First-principles data

| Compound | Symmetry | System | Functional | Remark | Result |
|---|---|---|---|---|---|
| silver copper sulfide | Pnma | point defect P<sub>S</sub> | r2SCAN with HSE06 band edges | - | (0/−) CTL above the VBM 0.03 eV; (0/−) CTL below the CBM 1.19 eV |
| BaAgAs | P63/mmc | Ba vacancy | HSE | - | (0/−) CTL above the VBM 0.00 eV; (0/−) CTL below the CBM 0.69 eV; (−/2−) CTL above the VBM 0.02 eV; (−/2−) CTL below the CBM 0.67 eV |
| Cu<sub>2</sub>HgIn<sub>2</sub>S<sub>5</sub> | Cm | point defect V<sub>Cu</sub>, crystallographic site 2a located at 0.19, 0, 0.19 | HSE | - | (0/−) CTL above the VBM 0.03 eV; (0/−) CTL below the CBM 0.72 eV |
| germanium diphosphide | Pbam | point defect Si<sub>P</sub>, Wyckoff position 4h (0.11, 0.61, 0.5) | r2SCAN+rVV10 with HSE06 band edges | - | (0/−) CTL above the VBM 0.79 eV; (0/−) CTL below the CBM 0.85 eV |
| m-zirconia | - | V<sub>Zr</sub>–H<sub>i</sub> | HSE | the host may rearrange around v_Zr–H_i(+1); the host may rearrange around v_Zr–H_i(0) | (+/0) CTL above the VBM 1.47 eV; (+/0) CTL below the CBM 3.74 eV |
| Zn<sub>2</sub>SnSiP<sub>4</sub> | I-4 | point defect Sb<sub>Sn</sub> | HSE | - | (+/0) CTL above the VBM 1.55 eV; (+/0) CTL below the CBM 0.40 eV; (0/−) CTL above the VBM 1.85 eV; (0/−) CTL below the CBM 0.10 eV |
| CuAu-ordered InAlAs2 | P-4m2 | Mg on Al's site | r2SCAN+rVV10 with HSE06 band edges | - | (0/−) CTL above the VBM 0.04 eV; (0/−) CTL below the CBM 1.49 eV |
| Li2W2O7 | P-1 | Zn on Li's site, site 2i at 0.14 0.5 0.77 | HSE | further charges may be stable | (+/0) CTL above the VBM 4.11 eV; (+/0) CTL below the CBM 1.01 eV |
| kyawthuite (bismuth antimonate) | - | point defect Bi<sub>Sb</sub> | r2SCAN with HSE06 band edges | further charges may be stable | (0/2−) CTL above the VBM 2.94 eV; (0/2−) CTL below the CBM 1.36 eV |
| InAlSb<sub>2</sub> | I-42d | point defect Sn<sub>In</sub> | HSE | further charges may be stable | (+/0) CTL above the VBM 1.26 eV; (+/0) CTL below the CBM 0.07 eV |
| RbZn(HSeO<sub>3</sub>)<sub>2</sub>Cl | P2/c | point defect V<sub>O</sub>, at (x, y, z) = (0.03, 0.22, 0.93), Wyckoff 4g | r2SCAN with HSE06 band edges | further charges may be stable | (2+/+) CTL above the VBM 1.68 eV; (2+/+) CTL below the CBM 4.22 eV; (+/0) CTL above the VBM 2.16 eV; (+/0) CTL below the CBM 3.74 eV |
| La2Ag2O2TeSe | P4mm | Zr on La's site, site 1b at 0.5 0.5 0.6 | HSE | - | (+/0) CTL above the VBM 1.78 eV; (+/0) CTL below the CBM 0.26 eV |
| CdZnSe2 | P3m1 | F on Se's site, site 1b at 1/3 2/3 0.85 | r2SCAN+rVV10 with HSE06 band edges | - | (+/−) CTL above the VBM 1.23 eV; (+/−) CTL below the CBM 0.52 eV |
| Ba<sub>5</sub>Se<sub>4</sub>S | Immm | point defect Ba<sub>i</sub> | r2SCAN+rVV10 with HSE06 band edges | further charges may be stable | (2+/+) CTL above the VBM 2.61 eV; (2+/+) CTL below the CBM 0.23 eV; (+/0) CTL above the VBM 2.82 eV; (+/0) CTL below the CBM 0.02 eV |
| C15H15NO8 | P-1 | Cl on O's site, site 2i at 0.24 0.18 0.46 | r2SCAN+rVV10 with HSE06 band edges | - | (+/0) CTL above the VBM 0.59 eV; (+/0) CTL below the CBM 2.68 eV; (0/−) CTL above the VBM 2.41 eV; (0/−) CTL below the CBM 0.86 eV |
| Ag3TaS4 | P-43m | F on S's site | HSE | - | (+/0) CTL above the VBM 1.75 eV; (+/0) CTL below the CBM 1.03 eV; (0/−) CTL above the VBM 1.97 eV; (0/−) CTL below the CBM 0.81 eV |